DFT results

MnNi4Pt5 (Pmmm) was studied in r²SCAN, where its formation enthalpy equals -0.24 eV/atom.
hexagonal YbRe₂ (P6₃/mmc) was studied in r²SCAN, where its formation enthalpy equals -0.12 eV/atom.
Within r²SCAN, monoclinic FrCr₅Se₈ (C2/m) is found to have a formation enthalpy of -0.95 eV/atom.
orthorhombic Cs₂CoVSe₄ (Fddd) was studied in r2SCAN+rVV10, where its formation enthalpy equals -1.09 eV/atom.
cubic AuCr₂S₄ (Fd3̄m) was studied in r²SCAN, where its formation enthalpy equals -0.75 eV/atom.
Within r²SCAN, tetragonal Ba₅Ca₂ (I4/mmm) is found to have a formation enthalpy of 0.01 eV/atom.
Within r2SCAN+U+rVV10, AgV2Cl8 (C2/m) is found to have a formation enthalpy of -1.12 eV/atom.
Within r²SCAN, rhombohedral AlTeS₂ (R3̄m) is found to have a formation enthalpy of -0.69 eV/atom.
Y2Rh3Ga5 (Ibam) was studied in r²SCAN, where its formation enthalpy equals -0.88 eV/atom.
Within r²SCAN, monoclinic Ni₂Au₈Zn (C2/m) is found to have a formation enthalpy of 0.01 eV/atom.
monoclinic C₁₀H₁₀CoN₁₂O₂ (P2₁/c) was studied in r2SCAN+rVV10, where its formation enthalpy equals -0.06 eV/atom.
Within r2SCAN+rVV10, cubic Cs₂ZrI₆ (Fm3̄m) is found to have a formation enthalpy of -1.47 eV/atom.